DFT results

formula	case	theory	remark	transition-state energy (relative to the separated reactants) [eV]	activation barrier (from the adsorbed state) [eV]
a-HfO2 (6.7 OH/nm²)	reaction [C6H5N]H* + ZrCp(NMe2)3 → [C6H5N]Zr(C5H5)(NMe2)2* + HNMe2 (ZrCp(NMe2)3 = (cyclopentadienyl)tris(dimethylamido)zirconium) at a full inhibitor layer of aniline (bound by aniline + OH* → C6H6N* + H2O; 4.2 per nm²), 1.19 nm² cell	r²SCAN+rVV10	not checked against measurements; from a constrained structure, not a true saddle; one patch of a glass that a learned potential made	2.69	3.43